Calculated properties

1. Mn3NiLa4O12 in P-1: r2SCAN+U formation energy from the elements -2.92 eV per atom
2. HfPd2O5 in P2/m: r²SCAN formation energy from the elements -1.64 eV per atom
3. ScLaC2 in P21/m: r2SCAN+rVV10 formation energy from the elements -0.34 eV per atom
4. U2Ir3Zn in P63/mmc: r²SCAN formation energy from the elements -0.63 eV per atom
5. Sn2In2O5 in P2/c: r2SCAN+rVV10 formation energy from the elements -1.64 eV per atom
6. ZrCr2ZnSe6 in Cm: r2SCAN+rVV10 formation energy from the elements -1.06 eV per atom
7. BaAlRhO4 in P3: r²SCAN formation energy from the elements -2.33 eV per atom
8. BaSrCu2S3 in C2/m: r²SCAN formation energy from the elements -1.46 eV per atom
9. Y2Te2S in Cmcm: r2SCAN+rVV10 formation energy from the elements -1.92 eV per atom
10. InCuTe2 in Pmc21: r2SCAN+rVV10 formation energy from the elements -0.32 eV per atom [experimental value: InCuTe2 (I-42d): formation enthalpy -107.1 kJ/mol, or -0.2775 eV/atom]
11. CoAs in Pnma: r²SCAN formation energy from the elements -0.19 eV per atom [experimental value: formation enthalpy -13.6 kcal/mol (CoP type, 298 K)]
12. MoBa3S6 in P21/c: r²SCAN formation energy from the elements -1.69 eV per atom